| compound | space group | theory | volume [Å³ per atom] |
|---|---|---|---|
| InGa3O6 | R3 | CHGNet 0.3.0 (machine-learned potential) | 11 |